DFT results

| crystal | space group | system | theory | result |
|---|---|---|---|---|
| tetragonal AgIn₅ | P4/mmm, #123 | - | DFT (PBEsol) | ρ0 × λ (∥ c) 8.521 10⁻¹⁶ Ω m² |
| MgRh2B2 | I4/mmm | - | DFT (r2SCAN) | ρ0 × λ (∥ c) 35.90 10⁻¹⁶ Ω m² |
| tetragonal platinum monoboride (PtB) | I4/mmm, #139 | - | DFT (r2SCAN) | ρ0 × λ (∥ c) 58.59 10⁻¹⁶ Ω m² |
| trigonal Ag₂GaAl₂ | P3̄m1, #164 | - | DFT (r2SCAN) | ρ0 × λ (∥ c) 12.91 10⁻¹⁶ Ω m² |
| tetragonal PdCuGa₄ | P4/mmm, #123 | - | DFT (PBEsol) | ρ0 × λ (∥ c) 9.743 10⁻¹⁶ Ω m² |
| SrCuPdGa2 | I-4m2 | - | DFT (r2SCAN) | ρ0 × λ (∥ c) 16.57 10⁻¹⁶ Ω m² |
| AuInPd2 | P4/mmm | - | DFT (r2SCAN) | ρ0 × λ (∥ c) 19.16 10⁻¹⁶ Ω m² |
| hexagonal LuIr₃B₂ | P6/mmm, #191 | - | DFT (PBEsol) | ρ0 × λ (∥ c) 8.131 10⁻¹⁶ Ω m² |
| rock salt titanium(IV) carbide | - | -1.5% uniaxial strain parallel to [001] | r²SCAN+rVV10 | ρ0 × λ (∥ c) 24.32 10⁻¹⁶ Ω m²; strain energy per atom 3.591 meV/atom; tension-positive uniaxial stress -7.928 GPa |
| ZnRhIn2 | P4/mmm | - | DFT (PBEsol) | ρ0 × λ (∥ c) 16.38 10⁻¹⁶ Ω m² |
| tetragonal ScZrP | P4/nmm, #129 | in the unit cell of ScTiP | DFT (r2SCAN) | ρ0 × λ (∥ c) 19.38 10⁻¹⁶ Ω m² |
| hexagonal ScCuSn | P6₃mc, #186 | - | DFT (PBEsol) | ρ0 × λ (∥ c) 90.34 10⁻¹⁶ Ω m² |